harmonic transition-state theory on rev-vdW-DF2 predicts that the reaction SiI3* → SiI2* + I* on Si-terminated MnP-type RhSi(011) (axes b < a < c) (remark: this method missed its lab check on barriers; no saddle, as the path falls straight to the products; a reactant or product has no intact minimum) has a base-10 logarithm of the per-site reverse rate constant in s⁻¹ at 300 °C and unit coverages of 7.4.
r2SCAN gives an O atom (bonded to 1 In, 1 Ga and 1 Zn at 1.82 to 2.11 Å) (the lower in coupling of 2 such) in InGaZnO4 in a low-density amorphous state at 5.24 g/cm³ (defect-free, quenched sample 1) (remark: such values missed their lab check; a learned potential made the glass) a ¹⁷O quadrupole coupling C_Q (eQV_zz/h) of 4.59 MHz and an asymmetry parameter of the nuclear quadrupole interaction of 0.11.
r2SCAN gives vacancy-assisted diffusion of substitutional N on C sites in 4H-silicon carbide (space group P6_3mc) (path: the lowest for long-range travel within one plane, charge -1) (remark: a rival form or path lies close; not checked against measurements) a minimum eigenvalue of ΔPij = Pij(saddle) − ⟨Pij(ground state)⟩, averaged over orientations, P being the elastic dipole tensor (positive for expansion) of -17.6 eV, a middle eigenvalue of ΔP = P_saddle − ⟨P_ground state⟩, with ⟨ ⟩ the average over orientations (positive for lattice expansion) of 11.5 eV and a maximum eigenvalue of the elastic dipole difference P_saddle − ⟨Pgs⟩, with ⟨ ⟩ the average over orientations (positive = expansive) of 22.5 eV.
HSE06 on r²SCAN geometries predicts that SiGe:C (F-43m, N_C = 8.7×10²⁰ cm⁻³, 3.7% of Ge sites) (ordered alloy, periodic array of neutral dopants, at the undoped r2SCAN lattice, no spin-orbit coupling) (remark: not checked against measurements; other states lie between the host-like edges) has a calculated Eg between filled and empty bands (doped supercell, sampled k-points) of 0.684 eV.
LAK on r²SCAN geometries predicts that an O atom (neighbours In at 2.12 Å (which has 5 O), In at 2.21 Å (5 O), In at 2.34 Å (5 O), In at 2.36 Å (6 O); 3.26 Å from the defect) at an O vacancy (charge +1; the missing O was bonded to 1 In and 2 Ga; nearest metals Ga at 1.7 Å, In at 2.1 Å, Ga at 2.4 Å, Ga at 2.7 Å and Ga at 3.5 Å) in amorphous oxide of In and Ga in the atomic ratio 3:1 (remark: a learned potential made the glass; this form is never the stable one in HSE06) has a s-orbital spin population in the atom's PAW sphere of 0.005 electrons and a p component of the local spin magnetization in the PAW sphere of 0.050 electrons.
PBEsol gives interstitial H in RhAl (space group Pm-3m) (remark: not checked against measurements) a relative formation energy of H (most stable site = 0) under extreme Rh-rich conditions, at which a native defect forms at no energy cost of 0.86 eV, a relative formation energy of H (most stable site = 0) under extreme Al-rich conditions, at which a native defect forms at no energy cost of 0.72 eV and a formation energy relative to the most stable H site, at the midpoint of the chemical potential range of 0.00 eV.
ωB97X-D3(BJ) predicts that gaseous 2-C4F6⁺ (doublet, cation of: hexafluoro-2-butyne) has a zero-point energy EZP of 1.041 eV.
optB88-vdW//r²SCAN+rVV10 predicts that the reaction HfCl4 → HfCl3* + Cl* at a full inhibitor layer of ethanol (bound by EtOH → C2H5O* + ½ H2; 6.7 per nm²), less one molecule per cell, on clean W(110) (1.48 nm² cell) (remark: not checked against measurements; the inhibitors move aside, over an unknown barrier; the reference layer relaxed to a lower form) has a reaction energy before product desorption, relative to the separated reactants of -1.16 eV.
B2GP-PLYP-D3(BJ)//ωB97X-D3(BJ) predicts that the gas-phase ion-pair formation e⁻ + Ta(NtBu)(NH2)2 → Ta(NtBu)(NH2)⁺ + NH2⁻ + e⁻ (remark: not checked against measurements) has a thermodynamic threshold (T = 0 K) of 10.04 eV.
LDA predicts that polar orthorhombic (Pca21) Hf0.5Zr0.5O2 with Mg on 3.12% of the cation sites and compensating vacancies on 1.56% of the O sites ((001) film at -1% biaxial strain, one quasi-random Zr16Hf15MgO63 cell, lowest unconstrained path found for polarization reversal in 32 formula units) (remark: not checked against measurements; the path passes a structure below both polar states) has a ferroelectric switching barrier of 32.2 meV per formula unit.
HSE06 (relaxed in HSE06) + transition-state theory with r²SCAN prefactors predicts that an O vacancy with two H inside, in amorphous InZnO (cation ratio In:Zn = 1:2) (mean over sites) (remark: a learned potential made the glass; not checked against measurements; a larger cell would probably lower r2SCAN's barrier at some sites) has a log10 of the lowest-barrier hop rate per second, two H on metals → one H on metal + hydroxyl, charge 0, 100 °C of -1.2, a log10 of the lowest-barrier hop rate per second, two H on metals → one H on metal + hydroxyl, charge 0, 250 °C of 2.8 and a log10 of the lowest-barrier hop rate per second, two H on metals → one H on metal + hydroxyl, charge 0, 400 °C of 5.1.
r²SCAN+rVV10 predicts that Ca,O-codoped wurtzite AlN with 2.08% of the cation sites occupied by Ca and 2.08% of the anion sites by O (stress-free, one quasi-random Al47CaN47O cell) has a cell volume normalised by the number of cation sites of 20.96 Å^3, a c/a axial ratio of 1.598 and a mean dimensionless internal parameter, u of 0.3825.
optB88-vdW//rev-vdW-DF2 predicts that the surface reaction CCHCHCHCCHC_ads → CHCCHCHCHC_ads + C_ads over Ir(111) (remark: not checked against measurements) has a reaction energy with each species adsorbed separately of 0.15 eV.
LC-ωPBE-D3(BJ)/SMD//B3LYP-D4 gives the cleavage of the Ta–O bond by aqueous H2PO4⁻ in the TaO(OH)2-OTaO(OH)2 cluster model of Ta2O5 (3 further explicit waters, etchant at 1 mol/L, a path on which the metal first binds the new group) (remark: this method missed its lab check; the change with temperature is unreliable; rough, as its top isn't a saddle; the metal has fewer neighbors than in many solids, so may react far more easily than its film; the metal may hold too few waters; ωB97M-V's barriers on metals are below measured ones; forms with a further bridge, which can be much lower, were left out) a log10 of the Eyring rate constant per bond (s⁻¹) at 80 °C and 1 M etchant of 4.5 and a log10 of the Eyring rate constant per bond (s⁻¹) at 160 °C and 1 M etchant of 5.9.
a collision-limit estimate on CCSD(T)//PBE0-D3(BJ) gives the gas-phase reaction SnMe(OMe)3 → SnMe(OMe)2 + OMe (remark: not checked against measurements) an upper-limit estimate of log10(k∞ / s⁻¹) at T = 200 °C of -17.1, an upper-limit estimate of log10(k∞ / s⁻¹) at T = 300 °C of -10.6 and an upper-limit estimate of log10(k∞ / s⁻¹) at T = 400 °C of -6.1.
DD-r²SCAN gives an As vacancy (V(As)) in gallium arsenide (net spin 1 μB at charge 0 and 0 μB at charge -1) (remark: one charge is never the lowest (negative U); one vibration describes it poorly; from an extrapolated curve; such barriers missed their lab check, and real ones can be far lower) a Marcus barrier height for electron trapping at the defect with charge 0 of 0.00 eV, a classical thermal barrier for hole capture from the 1D configuration-coordinate model, starting charge state -1 of 0.13 eV and a hole capture barrier from Marcus theory (initial charge state -1) of 0.01 eV.
r2SCAN predicts that one Na interstitial in hydrogenated amorphous silicon carbide, a-SiC:H, at 42% H (charge +1, mean over cells' lowest sites) (remark: the glass is a bond-switching model) has a total spin moment M_tot of 0 μ_B.
LAK with a full core hole on r²SCAN geometries predicts that an O atom (neighbours Zn at 1.92 Å (which has 4 O), Zn at 1.99 Å (4 O), Zn at 2.13 Å (5 O), In at 2.18 Å (6 O)) in amorphous In-Ga-Zn oxide (In:Ga:Zn = 5:1:6) (defect-free, quenched sample 2, 1 eV broadening, energy scale calibrated to ZnO's measured peak) (remark: not checked against measurements; a learned potential made the glass) has an O K-edge XAS peak cross-section (1st of 3 peaks) of 1.36 Mb, an O K-edge XAS peak cross-section (peak 2 of 3) of 0.69 Mb and an O K-edge NEXAFS cross section at the 3rd of 3 maxima of 0.58 Mb.
r2SCAN predicts that polar orthorhombic (Pca21) HfO2 with Ca on 6.25% of the cation sites and compensating vacancies on 3.12% of the O sites ((001) film at -2% biaxial strain, one quasi-random Hf30Ca2O62 cell) (remark: not checked against measurements) has a calculated band gap (counting any defect levels) of 4.13 eV.
r²SCAN+rVV10//rev-vdW-DF2 predicts that SiF adsorbed on the (110) facet of Mo5Si3 with Si as the terminating layer (remark: the same calculation in rev-vdW-DF2 missed its lab check) has an E_form (ref. HF(g), SiH4(g), H2(g)) of -1.69 eV.
LAK on r²SCAN geometries gives the metal atom (of those within 4 Å) whose 1s level changes most at interstitial H (charge +1) in amorphous In-Ga-Zn oxide (In:Ga:Zn = 2:1:2) (remark: such values missed their lab check, which had only other elements; a learned potential made the glass; some sites include a lasting rearrangement of the glass) an average magnitude of C_Q = e²qQ/h for ¹¹⁵In over 6 sites where the species is In of 211 MHz, a smallest ¹¹⁵In NMR quadrupolar coupling magnitude C_Q among 6 sites where the atom in question is indium of 133 MHz, an upper end of the range of ¹¹⁵In C_Q magnitudes at 6 indium sites of 334 MHz, a site-to-site variation in the absolute ¹¹⁵In quadrupole coupling constant C_Q (1σ, 6 indium sites) of 82 MHz, a site-averaged magnitude of C_Q for ¹¹⁵In coordinated to 5 O (3 sites) of 261 MHz and a site-averaged magnitude of C_Q for ¹¹⁵In coordinated to 6 O (3 sites) of 161 MHz.
RPBE on r²SCAN+rVV10 geometries gives Ag on free-standing pristine graphene under +2% biaxial strain (tensile) (remark: not checked against measurements) a barrier to cross the sheet from its landing position of 10.99 eV.
RPBE//rev-vdW-DF2 predicts that CH3CH(CH3)CH2C(CH3)CH3* → CH3CH(CH3)CHC(CH3)CH3* + H* on Ru(10-11) has an Ea from the adsorbed reactant of 0.08 eV.
harmonic transition-state theory on rev-vdW-DF2 predicts that CH3C* dissociation into CH3* and C* on the Al-terminated Al3Ti(110) surface (remark: this method missed its lab check on barriers) has a log₁₀ of the forward rate constant kf (s⁻¹) at 200 °C of -5.2, a log₁₀ of the forward rate constant kf (s⁻¹) at 300 °C of -2.0 and a log₁₀ of the forward rate constant kf (s⁻¹) at 400 °C of 0.2.